Simulation summary

NaCuCo2O4 (space group P-3m1) by r²SCAN → magnetic moment 0.0 Bohr magnetons per atom